Simulation summary

CaZnSeS (space group P3m1) by HSE06 → calculated band gap 2.64 eV
orthorhombic K2InSb (space group Cmcm), (001)-oriented surface by r2SCAN (remark: perhaps lowered by a distortion) → surface energy 0.11 J/m²
Zn2SiO5 (space group Imm2) by Boltzmann equation in r²SCAN → share of the lattice thermal conductivity that is tunnelling between modes at 300 K by the Boltzmann equation in r2SCAN 3.79 %, ratio of the best direction's lattice thermal conductivity to the worst's at 300 K by the Boltzmann equation in r2SCAN 1.29, lattice thermal conductivity in its worst direction at 300 K by the Boltzmann equation in r2SCAN 5.82 W/(m K), mean width of the phonons, as a share of their frequency, at 300 K by the Boltzmann equation in r2SCAN 2.26 %, mean lattice thermal conductivity in r2SCAN at 300 K 6.83 W/(m K)
thortveitite (Sc2Si2O7) (space group C2/m) by r²SCAN+rVV10 → formation energy -3.49 eV per atom
Mn2FeB2 (space group P4/mbm) by r²SCAN+DMFT at 600 K with a fixed double counting, paramagnetic, from the conductivity under 0.5 eV → plasma energy of the conductivity under 0.5 eV by DMFT 4.61 eV
hexagonal CaCu5 (space group P6/mmm) by r2SCAN → phonon-limited resistivity at 300 K along the best direction in r2SCAN, with any correction for spin-orbit coupling 3.89 μΩ cm
Hg2Zn2TeS3 (space group C2) by Boltzmann equation in r²SCAN+rVV10 → share of the lattice thermal conductivity that is tunnelling between modes at 300 K by the Boltzmann equation in r2SCAN 12.76 %, ratio of the best direction's lattice thermal conductivity to the worst's at 300 K by the Boltzmann equation in r2SCAN 1.11, lattice thermal conductivity in its worst direction at 300 K by the Boltzmann equation in r2SCAN 0.70 W/(m K), mean width of the phonons, as a share of their frequency, at 300 K by the Boltzmann equation in r2SCAN 4.48 %, mean lattice thermal conductivity at 300 K by the Boltzmann equation in r2SCAN 0.75 W/(m K)
Y9Al5S21 (space group R3) by r2SCAN (remark: without LO-TO splitting) → highest zone-center phonon frequency 498 cm⁻¹
tetragonal Zn5SeS4 (space group I-4m2), (101)-oriented surface by r2SCAN → surface energy 0.61 J/m²
AuBe5-type ZrCu5 by PBEsol → net magnetic moment 0.00 μB per atom
orthorhombic BaY2O4 (space group Pnma) by DD-RSH-CAM with spin-orbit coupling → calculated excess of the least direct gap over the band gap by DD-RSH-CAM 0.00 eV
tetragonal Tl2CdSnTe4 (space group I-42m) by Boltzmann equation in the hybrid HSE06 → mean width of the phonons, as a share of their frequency, at 300 K by the Boltzmann equation in HSE06 19.30 %
hexagonal Sc2InS (space group P6_3/mmc), spin-orbit: if heavy by r2SCAN → phonon-limited resistivity at 300 K along the best direction in r2SCAN, with any correction for spin-orbit coupling 29.97 μΩ cm, ratio of the highest to the lowest resistivity by direction in r2SCAN, with any correction for spin-orbit coupling 2.17, phonon-limited resistivity at 77 K by Ziman's formula in r2SCAN, with any correction for spin-orbit coupling 6.25 μΩ cm, rise of the phonon-limited resistivity with temperature at 300 K in r2SCAN, with any correction for spin-orbit coupling 0.363 % per K, Drude lifetime of the electrons at 300 K in r2SCAN, with any correction for spin-orbit coupling 11.4 fs, plasma energy in r2SCAN, with any correction for spin-orbit coupling 3.42 eV
Ag5Au4Sn (space group P-1) by anisotropic Eliashberg theory in r²SCAN → superconducting temperature by anisotropic Eliashberg theory in r2SCAN 0.0 K
Lu2ZrO5 (space group Cmcm) by r2SCAN → density 7.24 g/cm³, energy above competing phases 37 meV/atom, cohesive energy 7.36 eV/atom
LiCa2Al3 (space group R-3m) by r2SCAN → density 2.13 g/cm³, energy above competing phases 6 meV/atom, cohesive energy 3.03 eV/atom, states at Fermi level 0.54 per eV per atom